Simulation summary

Task: estimate the ωB97X-D3(BJ) result for the transition state on the gas-phase abstraction pathway from IrH(CO)4 + Cl to Ir(CO)4 + HCl (on the doublet surface).
Answer: length of the Ir-H bond being cleaved 1.68 Å, order of the breaking iridium-hydrogen bond from Mayer analysis 0.53, length of the forming Cl–H bond 1.82 Å and Mayer bond order between the bond-forming Cl and H atoms 0.29